[DFT-r2SCAN] amorphous InGaZnO4 with a low mass density of 5.53 g cm⁻³, Zn atom (bonded to 4 O; 2.97 Å from the defect) at interstitial H (charge +1; as a hydroxyl; nearest metals Zn at 2.3 Å, Ga at 2.5 Å, In at 2.6 Å, Zn at 2.8 Å and In at 2.9 Å) (remark: such values missed their lab check; a learned potential made the glass): C_Q(⁶⁷Zn) = 4.5 MHz, asymmetry parameter η of the electric field gradient tensor = 0.76
[LAK on r²SCAN geometries] amorphous 1:3:6 indium-gallium-zinc oxide, Zn atom (bonded to 4 O; 3.66 Å from the defect) at an O vacancy holding two H (charge +2; as one H on metal and a hydroxyl; the missing O was bonded to 1 In, 1 Ga and 2 Zn; nearest metals Ga at 1.9 Å, Zn at 2.0 Å, Zn at 2.2 Å, In at 3.1 Å and Ga at 3.5 Å) (remark: such values missed their lab check; a learned potential made the glass): C_Q(⁶⁷Zn) = 38.3 MHz
[DFT-r2SCAN] a-InZnO (In:Zn = 1:2), Zn atom (bonded to 4 O; to 3 O without the defect; 2.39 Å from the defect) at interstitial H (charge -1; as a hydroxyl; nearest metals Zn at 2.3 Å, Zn at 2.4 Å, Zn at 2.5 Å, In at 2.8 Å and Zn at 3.0 Å) (remark: such values missed their lab check; a learned potential made the glass; metals trap two of the electrons, and in HSE06 such forms are almost never as stable as charge +1): C_Q(⁶⁷Zn) = 13.7 MHz, asymmetry parameter η of the electric field gradient tensor = 0.48
[HSE06 on r²SCAN geometries] amorphous In-Ga-Zn oxide (In:Ga:Zn = 1:1:2), Zn atom (bonded to 4 O; 2.97 Å from the defect) at interstitial H (charge -1; as H on metal; nearest metals Ga at 1.6 Å, Zn at 2.1 Å, Zn at 3.0 Å, In at 3.2 Å and Zn at 3.3 Å) (remark: such values missed their lab check; a learned potential made the glass; usually not the lowest form at this charge; includes a lasting rearrangement of the glass): C_Q(⁶⁷Zn) = -17.4 MHz